First-principles data

MACE-MPA-0 (machine-learned potential) gives Ir2P in Fm-3m a longitudinal wave velocity of the polycrystalline aggregate of 5.230 km s⁻¹, a transverse acoustic velocity vT in polycrystalline form of 2.706 km s⁻¹ and a θD from elastic constants of 372.1 K.
optB86b-vdW predicts that MnCoP in Pnma has a magnetic moment per atom of 0.90 Bohr magnetons per atom. Measurements on it find a saturation moment per atom of 1 μB (approximate).
PBE+D3(BJ) gives AsCdTe3 in C2/m (-3% biaxial strain in (001), no Poisson relaxation) (remark: doubtful) an energy relative to the unstrained structure of 12.70 meV atom⁻¹.
MS2 predicts that CuInTe2 (copper indium telluride) in R3m (biaxially strained by +1.6% in the (0001) plane) has a DOS within ~0.2 eV of EF of 0.095 states/eV per atom.
PBE predicts that TiMoCo2Si2 in Pmn21 has a DOS within ~0.4 eV of EF of 0.661 states/eV per atom.
PBEsol predicts that ordered Ta0.4Nb0.6C in P-6m2 has a DOS within ~0.2 eV of EF of 0.791 states/eV per atom.
PBEsol predicts that ordered Ta0.25Nb0.75O2 in P2/m has an E_form of -2.62 eV per atom.
PBE predicts that LaScF6 in P-3m1 (remark: without LO-TO splitting) has a highest Γ-point phonon frequency of 550 cm-1.